crystal, case, functional, remark, Arrhenius parameter Ea of molecular desorption at 250 °C [eV], "lg(k_des/s⁻¹), molecular desorption, T = 150 °C", "lg(k_des/s⁻¹), molecular desorption, T = 250 °C", "lg(k_des/s⁻¹), molecular desorption, T = 350 °C"
a-SiO2 with a surface OH coverage of 4.1 per nm², "dicarbonyl(methylcyclopentadienyl)(nitrosyl)molybdenum adsorbed on a full inhibitor layer of (dimethylamino)trimethylsilane (bound by SiMe3(NMe2) + H* → SiC3H9* + C2H7N; 2.8 per nm²), less one molecule per cell,, 1.45 nm² supercell", transition-state theory on HSE06-D3(BJ)//r2SCAN+rVV10, not checked against measurements; one patch of a glass that a learned potential made; the slab has a lower form; with estimated vibrations, 0.69, 9.7, 11.3, 12.3